Computed values

- Co3 Ni2 Rh1 in P3m1, #156, (11-20) face, 7.6 Å slab: HSE (remark: doubtful: the run may have ended in a false, metastable or unconverged electronic or spin state) work function 4.27 eV
- C1 Cd1 F1 K1 O3 in P-6c2, #188, N<sub>O</sub> defect, 1 of 18 replaced: r²SCAN lattice parameter a 5.125 Å, c-axis length 8.897 Å, ⟨d<sub>NN</sub>⟩ at the dopant site 1.306 Å, volume change per atom 0.594 %
- Br2 Fe1 H4 O2 in C2/m, #12: HSE computed ε(lowest unoccupied) − ε(highest occupied) 3.404 eV, largest single-site spin moment (m<sub>max</sub>) 3.567 Bohr magnetons
- Be1 Na1 Sb1 in P6<sub>3</sub>/mmc, #194, (11-20) face, 8.3 Å slab: HSE electron affinity 3.09 eV
- Ge1 K1 La1 S4 in P2<sub>1</sub>, #4, Ge<sub>S</sub><sup>0</sup> defect (site 3 of 4), 28 atoms/cell: r²SCAN average outward breathing displacement of the defect's nearest neighbours -0.279 Å, largest host-atom relaxation distance 0.482 Å
- Ca1 Ga1 Pt2 Sn1 in P4/nmm, #129, (101) face, 7.9 Å slab: rVV10 (remark: doubtful: it includes the strain energy of another functional's geometry) surface energy per unit area 0.94 J/m²
- At2 Pb1 in P6<sub>3</sub>mc, #186, freestanding sheet, 1L nanosheet: LDA electron affinity 4.23 eV
- Ba2PdCuAl6 in R-3m, neutral Al-on-Cu antisite, 40-atom cell: GGA-PBEsol density of states within about 0.4 eV of the Fermi energy 0.331 states/eV per atom
- ordered Hf<sub>0.5</sub>Zr<sub>1.5</sub>Au in P4mm, #99: GGA-PBEsol (remark: without LO-TO splitting) highest optical phonon frequency at Γ 208 cm-1
- Cu5 Rh1 in R32, #155, V<sub>Cu</sub><sup>0</sup> defect (next to 10 Cu and 2 Rh), in the copper-rich limit, using a cell of 24 atoms: SevenNet-0 (machine-learned potential) E<sub>f</sub> 1.06 eV
- Rb2AgCl7 in C2/m, (100) surface, 10.0 Å film: r2SCAN+rVV10 IP 6.32 eV
- Cr1 Pd4 in I4/m, #87: MACE-MPA-0 (machine-learned potential) (remark: not the ground state) average volume per atom 15.2 Å^3/atom